First-principles data

| Formula | Symmetry | Case | Theory | Remark | Result |
|---|---|---|---|---|---|
| L12 Fe3Pt | Pm-3m | Ag-for-Fe substitution (Ag(Fe)), 1-in-24 replacement | MS1 | doubtful: it includes the strain energy of another functional's geometry | ΔE_sub 0.61 eV |
| Na2AgCl3 (110) surface | I4/mmm | film 11.1 angstroms in thickness | DFT-PBEsol | - | calculated direct band gap 2.638 eV |
| Ga3AlP4 | P-1 | neutral Ga vacancy (site 3 of 3), 32-atom cell | DFT (LDA) | doubtful: the moment doesn't fit the electron count, so bands are partly filled on this k-mesh | cell spin magnetic moment 0.599 μ_B; highest spin moment of any atom 0.157 μ_B |
| FePt3 | P4/mmm | Au substituting for Fe, 1 in 8 | SevenNet-l3i5 (machine-learned potential) | - | ΔE_sub 2.37 eV |
| Nb2TiSe6 | - | Cl-for-Se substitution (Cl(Se)) (next to 1 Nb and 2 Ti) in a sheet, 1-in-18 replacement | r²SCAN-L | - | N(E) within ~0.4 eV of EF 0.409 states/eV per atom |
| MgPt2In (100) surface | I4/mmm | film 4.2 angstroms in thickness | r²SCAN+rVV10 | - | E_vac − EF 4.07 eV |
| MgY2Au (110) surface | P4/mmm | film 5.2 angstroms in thickness | DFT (r2SCAN) | - | surface energy σ 1.07 J/m^2 |
| BaLaNO (11-20) surface | R3m | film 7.5 angstroms in thickness | hybrid DFT (HSE06) | - | CBM depth below vacuum 0.97 eV |
| LaRu2Sb2 | I4/mmm | - | MACE-MPA-0 (machine-learned potential) | - | B0 99 GPa |
| BaIrSbO6 (11-20) surface | P312 | film 5.3 angstroms in thickness | r²SCAN+D3(BJ) | doubtful: it includes the strain energy of another functional's geometry | surface energy σ 1.04 J/m^2 |
| CsMnTe2 | P-1 | Mg-for-Mn substitution (Mg(Mn)), 1-in-8 replacement | DFT (r2SCAN) | doubtful: the moment doesn't fit the electron count, so bands are partly filled on this k-mesh | cell spin magnetic moment 3.167 μ_B; highest spin moment of any atom 4.067 μ_B |
| Ga2Al3N5 | C2/m | (010) surface, 8.2 Å film | HSEsol | doubtful: it includes the strain energy of another functional's geometry | surface energy σ 1.47 J/m^2 |
| Nb2Mo2O11 | R-3m | vanadium-for-Mo substitution, 1-in-4 replacement | r²SCAN+D3(BJ) | - | a 5.634 angstrom; c 24.83 angstrom; average bond length at the dopant site (4 nearest neighbors) 1.709 angstrom; per-atom volume change ΔV/V0 -1.366 % |
| Cd5Hg2Se7 | P1 | neutral Hg vacancy defect (v(Hg)) (site 1 of 2), 28-atom supercell | DFT-PBEsol | - | calculated max. energy gap near EF 0.367 eV; calculated E_LUMO − E_HOMO 0.000 eV |
| Ru2BC3 | Fmm2 | - | DFT (r2SCAN) | - | N(E) within ~0.4 eV of EF 0.517 states/eV per atom; G_Hill 123.6 GPa; VRH-averaged elastic modulus E 316.2 GPa; highest zone-center phonon frequency of the computed cell 1334 cm^-1; VRH Poisson's ratio 0.279; longitudinal wave speed cL in a polycrystal 7.253 km/s |
| Hf2S3Te | C2/m | 2D sheet, thickness of 3 layers | HSE06+D3 | - | ionisation energy 5.40 eV |